Calculated properties

formula  symmetry  theory  electronic band gap at the HSE06 level [eV]
Cs₂AgH₃  P2₁/c  hybrid DFT (HSE06)  3.14
CoFeF₆  P2/m  hybrid DFT (HSE06)  3.92